DFT results

*(CH3)2NNH2 → *CH3N(CH2)NH2 + *H on PF3*-precovered Mo(110), 3.6 PF3* nm⁻² (1.12 nm² surface supercell) was studied in RPBE//rev-vdW-DF2, where its E_TS − E_IS, with the adsorbed reactant as initial state equals 0.70 eV and its ΔE_a,app (covered − clean), with gas-phase reference states equals 0.00 eV.

Within RPBE//rev-vdW-DF2, the reaction CH3CH(CH3)OH* → CH3C(CH3)OH* + H* on Rh(111) precovered with 1.9 acac per nm² (1.57 nm² cell, acac: acetylacetonate) (remark: the barrier may be too high, as the path starts above the reactants' lowest state; the reactant is unbound in this method, so this means little) is found to have an E_TS − E_IS, with the adsorbed reactant as initial state of 1.38 eV.